Crystal & Symmetry & System & Theory & Magnetization M [Bohr magnetons per atom] \\
\hline
CrMnTe2 & R3m & (11-20) surface, 4.4 Å film & PBE & 2.25 \\
CoMnS2 & P-3m1, no. 164 & (10-10) surface, thickness t = 11.3 Å & PBEsol & 0.51 \\
Cu2Ni & Immm, no. 71 & (100) surface, thickness t = 3.7 Å & r2SCAN & 0.21 \\
NiCoFe2 & P4/mmm, no. 123 & (110) surface, thickness t = 8.2 Å & LDA & 1.99 \\